Calculated properties

| Crystal | Space group | Method | Static dielectric constant |
|---|---|---|---|
| CuDy3GeS7 | P6_3 | DFT (r2SCAN) | 15.1 |
| sodium tetrachloroberyllate | Pmn2_1 | DFT (r2SCAN) | 4.8 |